crystal & space group & theory & result \\
\hline
tetragonal Ba$_{5}$P$_{2}$Pb & I4/mcm, tetragonal & r2SCAN+rVV10 & first-neighbor distance r(Ba–P) 3.11 Å; first-neighbor distance r(Ba–Pb) 3.83 Å \\
Na2BiScO4 & P2/m & r²SCAN & first-neighbor distance r(Sc–O) 2.15 Å; first-neighbor distance r(Bi–O) 2.36 Å; first-neighbor distance r(Na–O) 2.39 Å \\
hexagonal Cu$_{2}$GaSr & P6$_{3}$/mmc, hexagonal & r²SCAN & first-neighbor distance r(Cu–Ga) 2.47 Å; first-neighbor distance r(Sr–Cu) 3.01 Å \\
hexagonal CoPY & P6$_{3}$/mmc, hexagonal & r²SCAN & first-neighbor distance r(Co–P) 2.21 Å; first-neighbor distance r(Y–Co) 2.95 Å; first-neighbor distance r(Y–P) 2.97 Å \\
tetragonal Ca$_{2}$GeNSr & P4/mmm, tetragonal & r²SCAN & first-neighbor distance r(Ca–N) 2.40 Å; first-neighbor distance r(Sr–N) 2.59 Å; first-neighbor distance r(Sr–Ge) 3.39 Å \\
triclinic C$_{19}$H$_{13}$N$_{3}$ & P$\bar{1}$, triclinic & r2SCAN+rVV10 & first-neighbor distance r(C–H) 1.08 Å; first-neighbor distance r(C–C) 1.22 Å; first-neighbor distance r(N–N) 1.30 Å; first-neighbor distance r(C–N) 1.34 Å \\
monoclinic B$_{4}$Cr$_{3}$Nb$_{2}$ & P2$_{1}$/c, monoclinic & r²SCAN & first-neighbor distance r(B–B) 1.86 Å; first-neighbor distance r(Cr–B) 2.15 Å; first-neighbor distance r(Nb–B) 2.36 Å \\
orthorhombic Ir$_{2}$NiSc$_{3}$ & Cmmm, orthorhombic & r²SCAN & first-neighbor distance r(Sc–Ni) 2.75 Å; first-neighbor distance r(Sc–Ir) 2.76 Å \\
hexagonal CuS & P6$_{3}$mc, hexagonal & r²SCAN & first-neighbor distance r(Cu–S) 2.23 Å \\
NiCO4 & P21 & r2SCAN+U & first-neighbor distance r(O–O) 1.20 Å; first-neighbor distance r(C–O) 1.25 Å; first-neighbor distance r(Ni–O) 1.97 Å \\
Sr2PtSn & P21/m & r²SCAN & first-neighbor distance r(Pt–Sn) 2.68 Å; first-neighbor distance r(Sr–Pt) 3.06 Å \\
CaRhN & P42/mmc & r²SCAN & first-neighbor distance r(Rh–N) 1.87 Å; first-neighbor distance r(Ca–N) 2.55 Å \\
Ca2YRh4Sb3 & P-4m2 & r²SCAN & first-neighbor distance r(Rh–Sb) 2.54 Å; first-neighbor distance r(Y–Rh) 2.75 Å; first-neighbor distance r(Ca–Sb) 3.30 Å \\
orthorhombic Ag$_{5}$GaZn$_{6}$ & Immm, orthorhombic & r²SCAN & first-neighbor distance r(Zn–Ga) 2.72 Å; first-neighbor distance r(Ag–Zn) 2.74 Å \\
orthorhombic CGaY$_{3}$ & Imma, orthorhombic & r²SCAN & first-neighbor distance r(Y–C) 2.44 Å; first-neighbor distance r(Y–Ga) 3.07 Å \\
monoclinic Br$_{3}$OPu$_{2}$ & C2/m, monoclinic & r2SCAN+rVV10 & first-neighbor distance r(Pu–O) 2.33 Å; first-neighbor distance r(Pu–Br) 2.98 Å \\
tetragonal ordered La$_{2}$Mg$_{0.5}$Zn$_{0.5}$ & P4/mmm, tetragonal & r²SCAN & first-neighbor distance r(La–Zn) 3.25 Å; first-neighbor distance r(La–Mg) 3.43 Å \\
monoclinic CaPdZn$_{11}$ & C2/m, monoclinic & r²SCAN & first-neighbor distance r(Pd–Zn) 2.56 Å; first-neighbor distance r(Zn–Zn) 2.56 Å; first-neighbor distance r(Ca–Zn) 3.14 Å \\
monoclinic O$_{15}$P$_{5}$V & Pc, monoclinic & r2SCAN+rVV10 & first-neighbor distance r(P–O) 1.46 Å; first-neighbor distance r(V–O) 1.83 Å \\
monoclinic CaO$_{3}$P & P2$_{1}$/c, monoclinic & r²SCAN & first-neighbor distance r(P–O) 1.53 Å; first-neighbor distance r(Ca–O) 2.28 Å \\
rhombohedral Bi$_{2}$O$_{4}$Sr & R$\bar{3}$m, rhombohedral & r2SCAN+rVV10 & first-neighbor distance r(Bi–O) 2.01 Å; first-neighbor distance r(Sr–O) 2.54 Å \\
hexagonal Al$_{2}$LaPd$_{4}$Y & P$\bar{6}$m2, hexagonal & r²SCAN & first-neighbor distance r(Pd–Al) 2.61 Å; first-neighbor distance r(Y–Pd) 2.94 Å; first-neighbor distance r(La–Pd) 3.11 Å \\
La3BiAs & Pnma & r2SCAN+rVV10 & first-neighbor distance r(La–As) 2.89 Å; first-neighbor distance r(La–Bi) 3.40 Å \\
Li2MnScSe4 & P2/m & r²SCAN & first-neighbor distance r(Mn–Se) 2.59 Å; first-neighbor distance r(Sc–Se) 2.68 Å; first-neighbor distance r(Li–Se) 2.71 Å \\
orthorhombic C$_{8}$H$_{8}$O$_{4}$W & Aea2, orthorhombic & r2SCAN+rVV10 & first-neighbor distance r(H–C) 1.08 Å; first-neighbor distance r(C–O) 1.15 Å; first-neighbor distance r(W–C) 2.04 Å \\
monoclinic Al$_{5}$La$_{4}$Ni$_{2}$ & P2/m, monoclinic & r²SCAN & first-neighbor distance r(Al–Al) 2.69 Å; first-neighbor distance r(Ni–Al) 2.71 Å; first-neighbor distance r(La–Ni) 2.91 Å \\
tetragonal MoNb$_{2}$Si$_{2}$ & P4/mbm, tetragonal & r²SCAN & first-neighbor distance r(Si–Si) 2.42 Å; first-neighbor distance r(Nb–Si) 2.57 Å; first-neighbor distance r(Mo–Si) 2.58 Å \\
GdYO2 & R-3m & r²SCAN & first-neighbor distance r(Gd–O) 2.23 Å; first-neighbor distance r(Y–O) 2.32 Å \\
trigonal Co$_{3}$Hf$_{2}$Sc & P$\bar{3}$m1, trigonal & r²SCAN & first-neighbor distance r(Hf–Co) 2.70 Å; first-neighbor distance r(Sc–Co) 2.71 Å \\
orthorhombic CsIO$_{3}$ & Pmn2$_{1}$, orthorhombic & r²SCAN & first-neighbor distance r(I–O) 1.81 Å; first-neighbor distance r(Cs–O) 3.23 Å \\
Y2Pt4AlSi3 & P-4m2 & r²SCAN & first-neighbor distance r(Pt–Si) 2.36 Å; first-neighbor distance r(Pt–Al) 2.48 Å; first-neighbor distance r(Y–Pt) 3.16 Å \\
monoclinic ordered Mg$_{1.5}$Zn$_{0.5}$Pd$_{3}$ & P2$_{1}$/m, monoclinic & r²SCAN & first-neighbor distance r(Pd–Zn) 2.54 Å; first-neighbor distance r(Mg–Pd) 2.59 Å; first-neighbor distance r(Pd–Pd) 2.72 Å \\